Simulation summary

crystal & symmetry & functional & energy of formation [eV/atom] & experimental value \\
\hline
Mg$_3$Sr$_2$Se$_5$ & C2/m & r2SCAN+rVV10 & -1.77 & - \\
CoCaC$_2$ & Cmcm & r2SCAN meta-GGA & -0.10 & - \\
ScLiS$_2$ & Pmmn & r2SCAN+rVV10 & -2.01 & - \\
diaspore (aluminum oxyhydroxide) & Pnma & r2SCAN+rVV10 & -2.55 & formation enthalpy = -237.5 kcal/mol, or -2.575 eV/atom (diaspore, 298 K, derived from solubility free energy and entropy) \\
Re$_3$Mo$_4$W$_5$Si$_{24}$ & C2/m & r2SCAN meta-GGA & -0.35 & - \\
Ga$_3$Mn & P4$_2$/mnm & r2SCAN meta-GGA & -0.09 & - \\
Ta9Nb7C12N6 & P-31m & r2SCAN meta-GGA & -0.78 & - \\
Al$_6$W$_{24}$BaB$_{24}$ & P$\bar{4}$2m & r2SCAN meta-GGA & -0.34 & - \\